First-principles data

crystal; method; remark; result
reaction MoO(Cp)* → Mo(Cp)* + O* on Mo(111); optB88-vdW//rev-vdW-DF2; the same calculation in rev-vdW-DF2 missed its lab check; activation energy from the adsorbed reactant 0.54 eV
the reaction CH3CHCH2* → CH2CHCH2* + H* on Rh(211); rev-vdW-DF2; this method missed its lab check; "activation energy from the adsorbed reactant 0.17 eV; ETS − E(gas-phase reactant) -1.51 eV"
Mo(NH₂)F₄* decomposition to Mo(NH)F₄* + H* over Mo/N-terminated β-Mo₂N(001); optB88-vdW//rev-vdW-DF2; the same calculation in rev-vdW-DF2 missed its lab check; activation energy from the adsorbed reactant 1.30 eV
scission of surface-bound Al(C₂H₅)₂Cl into surface-bound Al(C₂H₅)Cl and C₂H₅ on the Al termination of θ-CuAl₂(001); rev-vdW-DF2; this method missed its lab check; "activation energy from the adsorbed reactant 0.33 eV; ETS − E(gas-phase reactant) -1.17 eV"
surface reaction cyclo[CH(O)CHCHCHCH](a) → CHCHCHCHCHO(a) on the Ir(111) facet; rev-vdW-DF2; this method missed its lab check; activation energy from the adsorbed reactant 0.77 eV
breakdown of CHC already adsorbed on ruthenium (10-11) into CH* and adsorbed C; optB88-vdW//rev-vdW-DF2; the same calculation in rev-vdW-DF2 missed its lab check; activation energy from the adsorbed reactant 0.58 eV
dissociation of adsorbed Si₂Cl₆ into 2 adsorbed SiCl₃ on the Si-terminated NbSi₂(10-12) surface; RPBE//rev-vdW-DF2; "the path may rise further; only an estimate, as no saddle converged; the reactant is unbound in this method, so this means little"; activation energy from the adsorbed reactant 0.64 eV
ligand-loss step Al(N(CH₃)₂)F_ads → AlF_ads + N(CH₃)₂_ads on the Al/Co-terminated CoAl(110) slab; optB88-vdW//rev-vdW-DF2; the same calculation in rev-vdW-DF2 missed its lab check; activation energy from the adsorbed reactant 0.59 eV
loss of one H atom from adsorbed CH₃CHCH₂ to the surface, forming CH₃CHCH* and H*, on Si-terminated MoSi₂(112) in the tetragonal phase; RPBE//rev-vdW-DF2; the surface itself rearranges; "activation energy from the adsorbed reactant 1.33 eV; ETS − E(gas-phase reactant) 0.83 eV"
the reaction P2* → 2 P* on Ru/Si-terminated CsCl-type RuSi(110); r2SCAN+rVV10//rev-vdW-DF2; the same calculation in rev-vdW-DF2 missed its lab check; activation energy from the adsorbed reactant 0.52 eV
CH₃CH₂CH₂* ⟶ CH₃CH₂CH* + H* at the Si-terminated (011) facet of IrSi (lattice constants b < a < c); rev-vdW-DF2; this method missed its lab check; activation energy from the adsorbed reactant 1.02 eV
surface reaction CNH_ads → NH_ads + C_ads at the Hf/N-terminated (100) surface of HfN; optB88-vdW//rev-vdW-DF2; "the same calculation in rev-vdW-DF2 missed its lab check; the program warned about an electronic state; the barrier may be too low, as DFT didn't follow the whole path"; activation energy from the adsorbed reactant 1.32 eV
the reaction cyclo[CH2CHCHCHCHCH]* → C6H6* + H* on Al-terminated γ-TiAl(110); r2SCAN+rVV10//rev-vdW-DF2; "the same calculation in rev-vdW-DF2 missed its lab check; the slab's lower magnetic state isn't used"; activation energy from the adsorbed reactant 0.75 eV
reaction Rh(CH₂CHCH₂)(CO)* → Rh(CO)* + CH₂CHCH₂* on Si-terminated MnP-type RhSi(011) (axes b < a < c); optB88-vdW//rev-vdW-DF2; "the same calculation in rev-vdW-DF2 missed its lab check; only an estimate, as no saddle converged"; activation energy from the adsorbed reactant 0.44 eV
surface decomposition of AlCl₂I* to AlClI* + Cl* on the Al termination of Al₃Ti(110); RPBE//rev-vdW-DF2; -; "activation energy from the adsorbed reactant 0.20 eV; ETS − E(gas-phase reactant) -1.06 eV"
SiBrCl* → SiCl* + Br* on the Si-terminated C54-TiSi₂(111) surface; RPBE//rev-vdW-DF2; "the saddle has no imaginary mode on a rigid slab; the saddle is mainly another motion than the bond's breaking"; activation energy from the adsorbed reactant 0.62 eV
the reaction CH3NCH2O* → CH3NCH2* + O* on Cu(111); r2SCAN+rVV10//rev-vdW-DF2; the same calculation in rev-vdW-DF2 missed its lab check; activation energy from the adsorbed reactant 0.68 eV
reaction NH* → H* + N* on Ni/Si-terminated NiSi(010) (axes b < a < c); rev-vdW-DF2; this method missed its lab check; activation energy from the adsorbed reactant 1.35 eV
loss of the CH₃N(CH₃)CH₂C(CH₃)O ligand from Ni(CH₃N(CH₃)CH₂C(CH₃)O)* to give Ni* + CH₃N(CH₃)CH₂C(CH₃)O* on the Si termination of NiSi₂(111); rev-vdW-DF2; "this method missed its lab check; the surface itself rearranges; an earlier saddle may be higher"; activation energy from the adsorbed reactant 0.62 eV
the reaction HN(CH3)2* → CH3NHCH2* + H* on Si-terminated CoSi2(111); rev-vdW-DF2; this method missed its lab check; "activation energy from the adsorbed reactant 1.26 eV; ETS − E(gas-phase reactant) 0.02 eV"
the reaction CH3CCH* → CH3C* + CH* on Si-terminated Mo3Si(110); r2SCAN+rVV10//rev-vdW-DF2; the same calculation in rev-vdW-DF2 missed its lab check; "activation energy from the adsorbed reactant 1.15 eV; ETS − E(gas-phase reactant) -1.15 eV"
surface reaction Ta(NH)Br₄* → TaBr₄* + NH* on the N termination of ε-phase TaN(10-11); r2SCAN+rVV10//rev-vdW-DF2; "the same calculation in rev-vdW-DF2 missed its lab check; the barrier may be too low, as DFT didn't follow the whole path"; activation energy from the adsorbed reactant 1.13 eV
surface decomposition of CH₂CHCC* to CHCHCC* + H* on the Al termination of Al₃Ta(110); rev-vdW-DF2; this method missed its lab check; activation energy from the adsorbed reactant 1.15 eV